| compound | space group | case | functional | remark | substitution energy [eV] |
|---|---|---|---|---|---|
| B1 LaTe | - | hafnium incorporated on the lanthanum sublattice, 1-in-16 replacement | DFT-PBE | - | 3.3 |
| AuAgTe4 | P2/c | Se substituting for Te (3-fold site), 1 in 16 | DFT (LDA) | doubtful: it includes the strain energy of another functional's geometry | 0.2 |